With r²SCAN, we obtain for a Rh interstitial defect in baddeleyite-type HfO2 (in its lowest form at each charge) (remark: the supercell may bias an open shell's anisotropy; not checked against measurements) a minimum principal component of the elastic dipole tensor, charge state +2, Fermi level at the valence band maximum (positive for expansion) of 3.1 eV, a middle principal elastic dipole moment at charge +2, Fermi level at VBM (sign convention: positive expands the crystal) of 12.6 eV and a P_1 in the +2 charge state for E_F = E_v (elastic dipole principal values ordered P_1 ≥ P_2 ≥ P_3, positive for dilatation of the crystal) of 17.7 eV.
With DD-r2SCAN, we obtain for a N interstitial defect next to S substituting for C in 4H-SiC (in its lowest form at each charge) (remark: not checked against measurements) a minimum principal component of the elastic dipole tensor, charge state -1, Fermi level at the valence band maximum (positive for expansion) of 26.3 eV, a middle principal elastic dipole moment at charge -1, Fermi level at VBM (sign convention: positive expands the crystal) of 28.2 eV and a P_1 in the -1 charge state for E_F = E_v (elastic dipole principal values ordered P_1 ≥ P_2 ≥ P_3, positive for dilatation of the crystal) of 37.4 eV.
With DD-r2SCAN, we obtain for an As interstitial defect in C (Fd-3m) (in the lowest form on its migration path) (remark: a rival form or path lies close; the same calculation in r2SCAN missed its lab check) a minimum principal component of the elastic dipole tensor, charge state -1, Fermi level at the valence band maximum (positive for expansion) of 42.7 eV, a middle principal elastic dipole moment at charge -1, Fermi level at VBM (sign convention: positive expands the crystal) of 55.5 eV and a P_1 in the -1 charge state for E_F = E_v (elastic dipole principal values ordered P_1 ≥ P_2 ≥ P_3, positive for dilatation of the crystal) of 98.1 eV.
With HSE, we obtain for Sn substituting for Ga next to Ca substituting for Ga in monoclinic Ga2O3 (in its lowest form at each charge) (remark: not checked against measurements) a lowest eigenvalue of the elastic dipole tensor in charge state 0 (positive for lattice expansion) of 18.4 eV, a middle principal value of the elastic dipole tensor P_ij at q = 0 (positive = expands the crystal) of 20.0 eV and an elastic dipole tensor, max. principal value (q = 0, > 0 for expansion) of 23.7 eV.
Calculations on Ga on Si's site next to S on Si's site in diamond cubic Si (Fd-3m) (in its lowest form at each charge) with r²SCAN yield a lowest eigenvalue of the elastic dipole tensor in charge state 0 (positive for lattice expansion) of -1.2 eV, a middle principal value of the elastic dipole tensor P_ij at q = 0 (positive = expands the crystal) of 2.1 eV and an elastic dipole tensor, max. principal value (q = 0, > 0 for expansion) of 2.1 eV.
With DD-r2SCAN, we obtain for a Ga vacancy defect next to F substituting for N in alpha-GaN (in its lowest form at each charge) (remark: not checked against measurements) a lowest eigenvalue of the elastic dipole tensor in charge state 0 (positive for lattice expansion) of 4.0 eV, a middle principal value of the elastic dipole tensor P_ij at q = 0 (positive = expands the crystal) of 5.9 eV and an elastic dipole tensor, max. principal value (q = 0, > 0 for expansion) of 7.1 eV.
With HSE, we obtain for Y substituting for Al next to Mg substituting for Al in sapphire (Al2O3) (in its lowest form at each charge) (remark: the supercell may bias an open shell's anisotropy; not checked against measurements) a lowest eigenvalue of the elastic dipole tensor in charge state 0 (positive for lattice expansion) of 21.4 eV, a middle principal value of the elastic dipole tensor P_ij at q = 0 (positive = expands the crystal) of 27.7 eV and an elastic dipole tensor, max. principal value (q = 0, > 0 for expansion) of 33.6 eV.
With r²SCAN, we obtain for N substituting for O next to Al substituting for Ge in hexagonal GeO2 (in its lowest form at each charge) (remark: the supercell may bias an open shell's anisotropy; depends on the cell's size; not checked against measurements) a minimum principal component of the elastic dipole tensor, charge state +1, Fermi level at the valence band maximum (positive for expansion) of -14.1 eV, a middle principal elastic dipole moment at charge +1, Fermi level at VBM (sign convention: positive expands the crystal) of 4.0 eV and a P_1 in the +1 charge state for E_F = E_v (elastic dipole principal values ordered P_1 ≥ P_2 ≥ P_3, positive for dilatation of the crystal) of 5.9 eV.
With r²SCAN, we obtain for Hf on Al's site next to Mg on Al's site in wurtzite AlN (P63mc) (in its lowest form at each charge) (remark: not checked against measurements) a lowest eigenvalue of the elastic dipole tensor in charge state 0 (positive for lattice expansion) of 10.1 eV, a middle principal value of the elastic dipole tensor P_ij at q = 0 (positive = expands the crystal) of 18.6 eV and an elastic dipole tensor, max. principal value (q = 0, > 0 for expansion) of 19.9 eV.
Calculations on Ga substituting for Si next to As substituting for Si in quartz (SiO2) (P3221) (in its lowest form at each charge) with HSEsol (remark: not checked against measurements) yield a lowest eigenvalue of the elastic dipole tensor in charge state 0 (positive for lattice expansion) of -1.7 eV, a middle principal value of the elastic dipole tensor P_ij at q = 0 (positive = expands the crystal) of 0.7 eV and an elastic dipole tensor, max. principal value (q = 0, > 0 for expansion) of 3.2 eV.
With DD-r2SCAN, we obtain for Sr on La's site in rhombohedral LaAlO3 (R-3c) (in its lowest form at each charge) (remark: rough, as the host's stress is far from linear; the supercell may bias an open shell's anisotropy; not checked against measurements) a lowest eigenvalue of the elastic dipole tensor in charge state 0 (positive for lattice expansion) of -2.8 eV, a middle principal value of the elastic dipole tensor P_ij at q = 0 (positive = expands the crystal) of 1.2 eV and an elastic dipole tensor, max. principal value (q = 0, > 0 for expansion) of 4.4 eV.
With HSE, we obtain for Zr on In's site next to interstitial O in bixbyite In2O3 (Ia-3) (in its lowest form at each charge) (remark: not checked against measurements) a minimum principal component of the elastic dipole tensor, charge state +1, Fermi level at the valence band maximum (positive for expansion) of 5.6 eV, a middle principal elastic dipole moment at charge +1, Fermi level at VBM (sign convention: positive expands the crystal) of 6.8 eV and a P_1 in the +1 charge state for E_F = E_v (elastic dipole principal values ordered P_1 ≥ P_2 ≥ P_3, positive for dilatation of the crystal) of 10.5 eV.